Q: What does DFT-PBEsol give for MgCd₃Cu₂O₆ (space group No. 156)?
A: The density of states N(E) averaged over approximately EF ± 0.4 eV is 0.306 states/eV per atom.

Q: What does DFT-PBEsol give for Au (space group Fm-3m)?
A: The elastic modulus C44 is 35.45 GPa, the Tm is 1086 K, the Poisson's ratio (Voigt–Reuss–Hill average) is 0.435, the speed of sound (longitudinal, polycrystalline) is 3.290 km/s, the transverse sound velocity vt of the polycrystalline aggregate is 1.113 km/s and the Debye temperature derived from elastic moduli is 146.7 K.
In experiments on it, the C44 is 42 GPa (fcc), the melting point is 1063 °C (bulk), the Poisson's ratio is 0.42 (hard drawn), the longitudinal speed of sound is 3.24 km/s (approximate), the transverse speed of sound is 1190 m/s (fcc) and the Debye temperature is 170 K (3-layer polytype, calorimetric, Debye curve fitted where Cm = half of 3R).

Q: What does SCAN give for Pb₅STe₄ (space group No. 139) (pressure: 2 GPa)?
A: The directionally averaged hole effective mass (harmonic mean) is 0.110 m₀.

Task: estimate the TPSS result for Sn3Ge6Si (space group R3m) (remark: doubtful: it includes the strain energy of another functional's geometry).
Answer: E_f 0.07 eV/atom